DFT results

compound & space group & system & method & remark & result \\
\hline
Ru5Al2 & R-3m & - & DFT (PBEsol) & - & density of states within about 0.2 eV of the Fermi energy 0.910 states/eV per atom; electron spin polarization in an energy window around EF -4.42 %; elastic constant C11 396.0 GPa; elastic constant C12 203.2 GPa; elastic constant C13 152.5 GPa; elastic constant C33 441.4 GPa \\
ThGeSe & I4/mmm & - & HISS & - & calculated bandgap energy 0.00 eV \\
trigonal Cd3Be3Se5Te & P3m1, no. 156 & - & PET-MAD-S 1.6 (machine-learned potential) & - & average volume per atom 23.7 A^3/atom \\
orthorhombic B3NP2 & Imm2, no. 44 & - & DFT (PBEsol) & - & lowest zone-center optical phonon frequency (negative if imaginary) 286.9 cm^-1 \\
KP3 & I4/mcm & - & DFT (PBEsol) & doubtful & static relative permittivity 9.4 \\
CdGaAlSe3Te & P1 & - & DFT (PBEsol) & - & lowest zone-center optical phonon frequency (negative if imaginary) 56.74 cm^-1; orientationally averaged electronic relative permittivity εr,∞ 7.651; n_avg (long-wavelength limit, mean over directions) 2.766 \\
rhombohedral CuAuSn & R-3m, no. 166 & in the CuInSn lattice & HSE03 & - & calculated bandgap energy 0.00 eV \\
tetragonal YZrAl & P4/nmm, no. 129 & - & r2SCAN meta-GGA & - & room-temperature resistivity 76.4 μΩ cm \\
triclinic MgIn2SeSTe2 & P1, no. 1 & - & r2SCAN meta-GGA & - & lowest zone-center optical phonon frequency (negative if imaginary) 55.80 cm^-1; orientationally averaged electronic relative permittivity εr,∞ 6.412; n_avg (long-wavelength limit, mean over directions) 2.532 \\
V2Sn & I4/mmm & - & r2SCAN meta-GGA & - & density of states within about 0.2 eV of the Fermi energy 0.639 states/eV per atom; average Fermi velocity 3.363 10⁵ m/s; VRH shear modulus G 77.29 GPa; Hill-averaged Young's modulus 199.8 GPa; elastic constant C11 238.8 GPa; elastic constant C12 134.5 GPa \\
orthorhombic SrGeO2 & Pmmn, no. 59 & - & r2SCAN meta-GGA & - & unit cell dimension a 3.780 Å; lattice parameter b 5.972 Å; c lattice constant 6.894 Å; crystallographic density Dx 4.103 g/cm^3; mean NN distance 1.956 Å; average nearest-neighbor distance around Ge (CN = 2) 1.768 Å \\
rhombohedral Si4GeSn3 & R3, no. 146 & - & MACE-MPA-0 (machine-learned potential) & - & average volume per atom 23.7 A^3/atom \\
cubic TiNH & F-43m, no. 216 & - & BLYP & - & lowest zone-center optical phonon frequency (negative if imaginary) -200.8 cm^-1 \\
orthorhombic V2Cu & Fmmm, no. 69 & in the V2Pd lattice & HSE06 hybrid DFT & - & density of states within about 0.2 eV of the Fermi energy 0.634 states/eV per atom; average Fermi velocity 4.155 10⁵ m/s \\
MgCdHg3O5 & P1 & - & r2SCAN meta-GGA & - & electron effective mass m* 0.35 m0 \\
rhombohedral GaSb3Se4Te2 & R3m, no. 160 & (0001) biaxial strain, ε∥ = +1.6%, ε⊥ = 0 & r2SCAN+rVV10 & - & ΔE vs. the undeformed cell 4.673 meV atom⁻¹; mean biaxial stress (tension positive) 1.685 GPa \\